First-principles data

Calculations on Ra2MgF6 (I4/mmm) with DFT (r2SCAN) yield a minimum Mg–F interatomic distance of 1.92 angstrom and a minimum Ra–F interatomic distance of 2.67 angstrom. With DFT (r2SCAN), we obtain for La2Pd4Zn3In (P-4m2) a minimum Pd–Zn interatomic distance of 2.51 angstrom, a minimum Pd–In interatomic distance of 2.69 angstrom and a minimum La–Pd interatomic distance of 3.26 angstrom. With DFT (r2SCAN), we obtain for Ti2Mo3Si4 (P2_1/c) a dNN(Si–Si) of 2.41 angstrom, a minimum Mo–Si interatomic distance of 2.43 angstrom and a minimum Ti–Si interatomic distance of 2.60 angstrom. With DFT (r2SCAN), we obtain for Au7Zn2 (P-3m1) a minimum Au–Zn interatomic distance of 2.66 angstrom and a dNN(Au–Au) of 2.77 angstrom. Calculations on Sc4IrGa3 (Pmm2) with DFT (r2SCAN) yield a dNN(Ga–Ga) of 2.63 angstrom, a minimum Ir–Ga interatomic distance of 2.68 angstrom, a minimum Sc–Ir interatomic distance of 2.68 angstrom and a minimum Sc–Ga interatomic distance of 2.78 angstrom. Calculations on Au3In2Sb (Cmcm) with DFT (r2SCAN) yield a dNN(Au–Au) of 2.81 angstrom, a minimum Au–Sb interatomic distance of 2.81 angstrom and a minimum Au–In interatomic distance of 2.84 angstrom. With DFT (r2SCAN), we obtain for Ba4LaNb3O12 (Fmm2) a minimum Nb–O interatomic distance of 1.92 angstrom, a minimum La–O interatomic distance of 2.30 angstrom and a minimum Ba–O interatomic distance of 2.76 angstrom. With DFT (r2SCAN), we obtain for Y2CuP (Amm2) a minimum Cu–P interatomic distance of 2.48 angstrom, a minimum Y–P interatomic distance of 2.90 angstrom and a minimum Y–Cu interatomic distance of 2.92 angstrom. Calculations on Li2CoRh2O6 (C2/m) with r2SCAN+U yield a minimum Co–O interatomic distance of 1.90 angstrom, a minimum Rh–O interatomic distance of 2.00 angstrom and a minimum Li–O interatomic distance of 2.07 angstrom. Calculations on CaAg4ZnGa2 (R-3m) with DFT (r2SCAN) yield a minimum Ag–Zn interatomic distance of 2.55 angstrom, a minimum Ag–Ga interatomic distance of 2.60 angstrom and a minimum Ca–Ag interatomic distance of 3.16 angstrom. Calculations on RbAgTmCl5 (C2/c) with r2SCAN+rVV10 yield a minimum Ag–Cl interatomic distance of 2.57 angstrom, a minimum Tm–Cl interatomic distance of 2.57 angstrom and a minimum Rb–Cl interatomic distance of 3.21 angstrom. With DFT (r2SCAN), we obtain for Ba4Pa3VO12 (Im-3m) a minimum Pa–O interatomic distance of 2.16 angstrom, a minimum V–O interatomic distance of 2.21 angstrom and a minimum Ba–O interatomic distance of 3.09 angstrom.